Within transition-state theory on rev-vdW-DF2//r²SCAN+rVV10, the reaction SiH3Cl(g) → SiH3* + Cl* (dissociative adsorption) at two bonded surface atoms (bare Si and bare Si) on otherwise hydrogen-terminated Si(110) surface (A = 1.25 nm² per surface cell) (remark: r2SCAN+rVV10 missed its lab check on barriers) is found to have a log10 of the surface reaction rate constant in s⁻¹, starting from the adsorbed state, at 800 °C of 11.0 and a log10 of the surface reaction rate constant in s⁻¹, starting from the adsorbed state, at 1000 °C of 11.1.